second transition state in the aqueous cleavage of the Ge-H bond of Ge(SiH3)F2-H (a cluster model of SiGe) by water, 3 further explicit waters, in pure water, associative path; at this point: Ge-H breaks and H transfer; B3LYP-D4/C-PCM; interatomic distance r(Ge-H) for the bond to the departing group 1.868 Å; abs(ν<sub>imag</sub>) 632 cm^-1
gaseous Ru(Me-amd)⁺, triplet, cation of: (N,N'-dimethylacetamidinato)ruthenium; ωB97X-D3(BJ); r(Ru-N) (center to ligand) 1.952 Å; N–Ru–N valence angle 66 degrees
wurtzite AlN in P63mc, vacancy of Al, charge -2, spin 1/2, about Cs symmetry, nucleus: Al with 4 N at 1.86 to 1.90 Å, 1.88 Å from the atom with the most spin; r2SCAN on HSE06 geometries; quadrupole coupling constant C<sub>Q</sub>(²⁷Al) -4.78 MHz; spin density integrated over the atom's Voronoi cell 0.001 electrons
low-density a-InGaZnO<sub>4</sub> (ρ = 4.75 g/cm³), O atom (bonded to 1 In, 1 Ga and 1 Zn; to 2 In, 1 Ga and 1 Zn without the defect; 3.29 Å from the defect) at an O vacancy (charge +2; the missing O was bonded to 2 In and 2 Zn; nearest metals Zn at 1.9 Å, Zn at 2.3 Å, In at 2.3 Å, In at 3.0 Å and Zn at 3.3 Å); r2SCAN (remark: not checked against measurements; a learned potential made the glass; the structure isn't a minimum in HSE06; includes a lasting rearrangement of the glass; without the cell's charged background, about 0.2 eV higher per unit of positive charge; with the core hole its sign may differ); initial-state O 1s core-level binding energy shift relative to the O average in the defect-free film -0.51 eV; initial-state chemical shift of the O 1s XPS binding energy from the same atom's defect-free value -0.74 eV
surface reaction CH<sub>3</sub>I(a) → CH<sub>3</sub>(a) + I(a) on the Si termination of hexagonal MoSi<sub>2</sub>(10-11); rev-vdW-DF2 (remark: not checked against measurements; the surface itself rearranges); reaction energy for separately adsorbed reactants and products -1.73 eV
Sn-doped Pt(111) (one substitutional dopant, site 2.3 Å below the surface); r2SCAN+rVV10 on rescaled rev-vdW-DF2 geometries (remark: the same calculation in rev-vdW-DF2 missed its lab check on pure metals); ΔE<sub>sub</sub> for host + α-Sn(s) → Sn-substituted host + Pt(s) -1.78 eV; ΔE<sub>seg</sub> (this site minus the equivalent site at 4.6 Å depth) -0.28 eV
W<sub>2</sub>OsB<sub>2</sub> in Pnnm, orthorhombic, c < a < b setting; r2SCAN; unit-cell parameter a 7.546 Å; lattice constant b 9.636 Å; cell parameter along the c axis 3.069 Å
Mo(NH<sub>3</sub>)F<sub>5</sub>(ad) → Mo(NH<sub>2</sub>)F<sub>5</sub>(ad) + H(ad) on β-Mo<sub>2</sub>N(001) (Mo/N-terminated); rev-vdW-DF2 (remark: this method missed its lab check); activation barrier relative to the adsorbed reactant 1.34 eV